Simulation summary

Formula	Symmetry	System	Functional	Remark	Result
LaPd2SbP	P4/nmm	-	DFT-PBEsol	-	single-crystal elastic constant C44 35.64 GPa; Poisson's ratio (Hill) 0.353; longitudinal wave velocity of the polycrystalline aggregate 4.544 km s⁻¹; polycrystalline shear wave velocity 2.168 km s⁻¹; Debye temperature (elastic) 268.1 K
Ga₅Rh₂	P-1	neutral Ga-site vacancy (V_Ga) (9-fold site), 28-atom simulation cell	DFT (r2SCAN)	-	mean radial displacement of the defect's first coordination shell (positive outward) -0.114 Å; largest displacement of a host atom 0.343 Å
Ga₂In₂Se₃Te	Pm	-	r2SCAN+D3(BJ)-ATM	-	theoretical band gap 0.74 eV
PtPd₇Ge₄Si₄	Cm	far configuration	hybrid DFT (HSE06)	doubtful: it includes the strain energy of another functional's geometry	E(pair) − E(isolated defects) -0.076 eV